DFT results

A zinc–zinc defect pair (Zn_Ga–Zn_Ga) in InGaZnO₄ in P2/m (with its cations ordered, in its lowest form at each charge) was studied in HSEsol (remark: the supercell may bias an open shell's anisotropy; not checked against measurements), where its slope of the formation energy with tensile biaxial strain in the (001) plane (charge +1, Fermi level at the valence band top) equals -85 meV/% and its slope of the formation energy with tensile strain under uniaxial stress along [100] (charge +1, Fermi level at the valence band top) equals -20 meV/%.
Within rev-vdW-DF2, Mg_Co in CoSi(100) (Co/Si-terminated, site depth 0.1 Å) (Mg relaxes off the site) (remark: this method missed its lab check on pure metals) is found to have a segregation energy (from the like site 4.3 Å deep, negative if this site is favored) of -2.05 eV.
Within LDA, Mg-substituted anatase TiO₂ with 2 Mg on the Ti sublattice and 2 vacancies on the O sublattice per 8 f.u. (lowest arrangement found, stress-free, space group P21, the ideal anatase cell's axes a ≤ b) (remark: not checked against measurements; the anatase cell is probably only metastable; the anatase cell is partly reconstructed; includes local shifts around the defects) is found to have a mean polar displacement of Ti along a of 0.000 Å, a mean polar displacement of Ti along b of 0.000 Å, a mean polar displacement of Ti along c of 0.006 Å and an ionic polarization from formal charges of 11.4 μC/cm².
An O atom (bonded to N, and to Mo of the surface) of intact adsorbed N2O on bare (110)-oriented molybdenum surface (coverage 0.89 per nm²) was studied in RPBE ΔSCF on r2SCAN+rVV10 geometries (remark: at best metastable, as a reacted form is lower), where its core-level O 1s binding energy (from the Fermi level, calibrated to one measured line) equals 530.70 eV.
the gas-phase reaction Hf(OEt)4 + HF → HfF(OEt)3 + EtOH was studied in transition-state theory on r2SCAN-D4//PBE0-D3(BJ) (remark: not checked against measurements; the saddle lies below the separated products; the reactants first form a complex; the barrier from the reactants' complex may be much higher; at the collision or kT/h limit), where its log10 of the rate per molecule in s⁻¹ under 100 Pa of the co-reactant (200 °C) equals 6.9.
Within r2SCAN+rVV10 on rescaled r2SCAN geometries, interstitial oxygen in Ti₂AlC in P6₃/mmc (under 1 bar of O2, if no compound forms) (remark: not checked against measurements; beyond the dilute limit, so only a formal value) is found to have a log10 of the solubility in O atoms per host atom (100 °C) of 50.9, a log10 of the solubility in O atoms per host atom (400 °C) of 25.9 and a log10 of the solubility in O atoms per host atom (800 °C) of 14.4.
An O atom (bonded to 2 In and 1 Zn at 1.91 to 2.11 Å) in amorphous In-Ga-Zn-O (In:Ga:Zn = 3:1:2) (defect-free, quenched sample 5) was studied in LAK on r2SCAN geometries (remark: such values missed their lab check; a learned potential made the glass), where its quadrupole coupling C_Q of ¹⁷O equals 5.18 MHz.
the elementary step Al(C₂H₅)Cl₂* → Al(C₂H₅)Cl* + Cl* at the Al/Ni-terminated (110) surface of NiAl was studied in r2SCAN+rVV10//rev-vdW-DF2 (remark: the same calculation in rev-vdW-DF2 missed its lab check; the saddle has no imaginary mode on a rigid slab), where its activation barrier from the adsorbed reactant equals 0.31 eV and its energy of the transition state relative to the gas-phase reactant equals -1.47 eV.